Formula  Space group  Method  Lowest optical phonon at the zone centre (negative if imaginary) [cm⁻¹]
GaCd2AgS4  I-42m  PET-MAD-S 1.6+D3(BJ) (machine-learned potential)  40.64
Lu8Fe2InGa5  I4/mmm  PET-OMat-S (machine-learned potential)  43.75